First-principles data

Formula  System  Method  Remark  Log10 of the desorption rate constant in s⁻¹ (200 °C)  Log10 of the desorption rate constant in s⁻¹ (300 °C)  Log10 of the desorption rate constant in s⁻¹ (400 °C)
Rh(hfac)(CO)2* on Rh(100)  hfac: hexafluoroacetylacetonate  detailed balance with unit sticking on optB88-vdW//rev-vdW-DF2  the same calculation in rev-vdW-DF2 missed its lab check on binding energies  -25.7  -17.8  -12.3
CH3CH(CH3)CH3 adspecies on the Al termination of Ni2Al3(10-11)  -  detailed balance with unit sticking on r2SCAN+rVV10//rev-vdW-DF2  the same calculation in rev-vdW-DF2 missed its lab check on binding energies  11.3  11.9  12.3
N2H4 adsorbed on Ir(100)  -  detailed balance with unit sticking on optB88-vdW//rev-vdW-DF2  the same calculation in rev-vdW-DF2 missed its lab check on binding energies  -2.0  1.4  3.7